First-principles data

When Cl hopping between interstitial positions in tantalum diboride (No. 191) is calculated with RPBE on rescaled r²SCAN geometries (remark: not checked against measurements; the real crystal is probably full of vacancies, unlike this ideal one; the small cell strains the interstitial, raising its energy; the small cell strains the saddle, raising its energy), the migration barrier for 3D diffusion without ZPE correction is 1.00 eV and the E_m for 3D diffusion (incl. r2SCAN ZPE) is 0.98 eV.

When Br hopping between interstitial positions in ruthenium aluminide (No. 221) is calculated with r2SCAN (remark: not checked against measurements; the small cell strains the interstitial, raising its energy; the small cell strains the saddle, raising its energy), the migration barrier for 3D diffusion without ZPE correction is 0.83 eV and the E_m (3D diffusion, with ZPE) is 0.81 eV.

We ran r2SCAN on P migration by the interstitial mechanism in TiC (Fm-3m) (at rest P takes a site of C and pushes that atom out) (remark: not checked against measurements; the lowest interstitial has a host atom off its site, which may take a high barrier to reach; in the undisturbed crystal it would dissolve less, bind to vacancies more strongly and perhaps move faster; a lower path may have been missed; reaching this path from the most stable site may cost more) and found that its migration barrier for 3D diffusion without ZPE correction is 3.41 eV and its E_m (3D diffusion, with ZPE) is 3.40 eV.

When Br hopping between interstitial positions in TiAlN2 (No. 141) (at the energy minimum Br displaces one N atom and sits on its lattice site) is calculated with r2SCAN (remark: not checked against measurements; the small cell strains the interstitial, raising its energy; the small cell strains the saddle, raising its energy; a lower path may have been missed), the migration barrier for 3D diffusion without ZPE correction is 4.65 eV and the E_m (3D diffusion, with ZPE) is 4.65 eV.

When Br hopping between interstitial positions in dinickel silicide (No. 62) (at the energy minimum Br displaces one Si atom and sits on its lattice site) is calculated with RPBE on rescaled r²SCAN geometries (remark: not checked against measurements; the whole cell distorts with the interstitial, so it may depend much on the cell's size; the small cell strains the interstitial, raising its energy; the small cell strains the saddle, raising its energy; the whole cell distorts at a saddle, so it may depend much on the cell's size; an unconverged hop may be higher; a lower path may have been missed), the migration barrier for 3D diffusion without ZPE correction is 0.81 eV and the E_m for 3D diffusion (incl. r2SCAN ZPE) is 0.80 eV.

When O migration by the interstitial mechanism in NiSi (Pnma) is calculated with PBEsol on rescaled r²SCAN geometries (remark: not checked against measurements), the migration barrier for 3D diffusion without ZPE correction is 0.85 eV and the E_m for 3D diffusion (incl. r2SCAN ZPE) is 0.82 eV.

We ran PBEsol on rescaled r²SCAN geometries on O hopping between interstitial positions in platinum dialuminide (No. 225) (remark: not checked against measurements; the lowest interstitial has a host atom off its site, which may take a high barrier to reach; in the undisturbed crystal it would dissolve less, bind to vacancies more strongly and perhaps move faster; reaching this path from the most stable site may cost more) and found that its migration barrier for 3D diffusion without ZPE correction is 0.89 eV and its E_m for 3D diffusion (incl. r2SCAN ZPE) is 0.87 eV.

When He hopping between interstitial positions in Ni2Al3 (No. 164) is calculated with RPBE on rescaled r²SCAN geometries (remark: not checked against measurements), the migration barrier for 3D diffusion without ZPE correction is 3.81 eV and the E_m for 3D diffusion (incl. r2SCAN ZPE) is 3.78 eV.

When F hopping between interstitial positions in ruthenium oxide (No. 136) is calculated with r2SCAN (remark: not checked against measurements; run without spin, though r2SCAN would give the crystal moments; an unconverged hop may be higher; a lower path may have been missed), the migration barrier for 3D diffusion without ZPE correction is 0.78 eV and the E_m (3D diffusion, with ZPE) is 0.77 eV.

When F hopping between interstitial positions in zirconium monocarbide (No. 225) (at the energy minimum F displaces one C atom and sits on its lattice site) is calculated with r2SCAN (remark: not checked against measurements; reaching this path from the most stable site may cost more), the migration barrier for 3D diffusion without ZPE correction is 3.23 eV and the E_m (3D diffusion, with ZPE) is 3.25 eV.

When Cl hopping between interstitial positions in Ti2AlC (No. 194) is calculated with r2SCAN (remark: not checked against measurements; a lower path may have been missed), the migration barrier for 3D diffusion without ZPE correction is 5.04 eV and the E_m (3D diffusion, with ZPE) is 5.04 eV.

When He hopping between interstitial positions in cobalt monosilicide (No. 198) is calculated with PBEsol on rescaled r²SCAN geometries (remark: not checked against measurements), the migration barrier for 3D diffusion without ZPE correction is 0.27 eV and the E_m for 3D diffusion (incl. r2SCAN ZPE) is 0.25 eV.

When C hopping between interstitial positions in titanium mononitride (No. 225) (at the energy minimum C displaces one N atom and sits on its lattice site) is calculated with r2SCAN (remark: not checked against measurements; a lower path may have been missed), the migration barrier for 3D diffusion without ZPE correction is 1.95 eV and the E_m (3D diffusion, with ZPE) is 1.93 eV.

We ran PBEsol on rescaled r²SCAN geometries on Ar hopping between interstitial positions in titanium trialuminide (No. 139) (at the energy minimum Ar displaces one Al atom and sits on its lattice site) (remark: not checked against measurements; the lowest interstitial has a host atom off its site, which may take a high barrier to reach; in the undisturbed crystal it would dissolve less, bind to vacancies much more strongly and perhaps move faster; reaching this path from the most stable site may cost more) and found that its migration barrier for 3D diffusion without ZPE correction is 1.37 eV and its E_m for 3D diffusion (incl. r2SCAN ZPE) is 1.38 eV.

When O hopping between interstitial positions in RuTi (No. 221) is calculated with r2SCAN (remark: not checked against measurements), the migration barrier for 3D diffusion without ZPE correction is 1.86 eV and the E_m (3D diffusion, with ZPE) is 1.85 eV.

When Cl hopping between interstitial positions in titanium disilicide (No. 63) (path involves Si kick-out, forming Cl_Si) is calculated with r2SCAN (remark: not checked against measurements; one hop wasn't confirmed by a DFT saddle, so a barrier may be higher; reaching this path from the most stable site may cost more), the migration barrier for 3D diffusion without ZPE correction is 1.45 eV and the E_m (3D diffusion, with ZPE) is 1.42 eV.

When S hopping between interstitial positions in tungsten mononitride (No. 221) (at the energy minimum S displaces one N atom and sits on its lattice site) is calculated with RPBE on rescaled r²SCAN geometries (remark: not checked against measurements; the lowest interstitial has a host atom off its site, which may take a high barrier to reach; in the undisturbed crystal it would dissolve less, bind to vacancies more strongly and perhaps move faster; a lower path may have been missed), the migration barrier for 3D diffusion without ZPE correction is 4.16 eV and the E_m for 3D diffusion (incl. r2SCAN ZPE) is 4.14 eV.

When Cl migration by the interstitial mechanism in NbAl3 (I4/mmm) is calculated with PBEsol on rescaled r²SCAN geometries (remark: not checked against measurements), the migration barrier for 3D diffusion without ZPE correction is 0.89 eV and the E_m for 3D diffusion (incl. r2SCAN ZPE) is 0.88 eV.

When He migration by the interstitial mechanism in TiAl (P4/mmm) is calculated with PBEsol on rescaled r²SCAN geometries (remark: not checked against measurements; run without spin, though r2SCAN would give the crystal moments), the migration barrier for 3D diffusion without ZPE correction is 0.28 eV and the E_m for 3D diffusion (incl. r2SCAN ZPE) is 0.25 eV.

When F hopping between interstitial positions in hafnium diboride (No. 191) is calculated with r²SCAN+rVV10 on rescaled r²SCAN geometries (remark: not checked against measurements), the migration barrier for 3D diffusion without ZPE correction is 2.16 eV and the E_m for 3D diffusion (incl. r2SCAN ZPE) is 2.13 eV.

When H hopping between interstitial positions in molybdenum disilicide (No. 139) is calculated with RPBE on rescaled r²SCAN geometries (remark: not checked against measurements), the migration barrier for 3D diffusion without ZPE correction is 0.76 eV and the E_m for 3D diffusion (incl. r2SCAN ZPE) is 0.72 eV.

We ran PBEsol on rescaled r²SCAN geometries on F hopping between interstitial positions in niobium diboride (No. 191) (remark: not checked against measurements; the real crystal is probably full of vacancies, unlike this ideal one) and found that its migration barrier for 3D diffusion without ZPE correction is 1.11 eV and its E_m for 3D diffusion (incl. r2SCAN ZPE) is 1.08 eV.

When Ar hopping between interstitial positions in zirconium disilicide (No. 63) (at the energy minimum Ar displaces one Si atom and sits on its lattice site) is calculated with RPBE on rescaled r²SCAN geometries (remark: not checked against measurements; the small cell strains the saddle, raising its energy; reaching this path from the most stable site may cost more), the migration barrier for 3D diffusion without ZPE correction is 3.57 eV and the E_m for 3D diffusion (incl. r2SCAN ZPE) is 3.56 eV.